{"compound": "AsH3 adsorbate on a hydroxylated monoclinic ZrO2(-111) surface with a bridging OH coverage of 4.5 per nm²", "system": "non-dissociative adsorption, θ = 0.75 nm⁻²", "method": "r²SCAN+rVV10", "shortest bond from adsorbate As to surface Zr [Å]": 3.09, "largest change in As-H bond length on adsorption [Å]": -0.010}